First-principles data

monoclinic ZrO$_2$ (#14), nitrogen-hydrogen pair ($\mathrm{N_{O}}$–$\mathrm{H_{i}}$), charge +1, spin 1/2, on the O site with 3 Zr at a mean 2.09 Å, about C1 symmetry, nucleus: Zr with 6 O at 2.10 to 2.22 Å, 1 N at 2.22 Å and 1 H at 2.38 Å, 2.22 Å from the atom with the most spin
functional: DFT-HSE06
remark: this charge is never the stable one; the sign means little, as η is near 1
⁹¹Zr nuclear quadrupole coupling constant (NQCC): 15.1 MHz
asymmetry parameter η: 0.93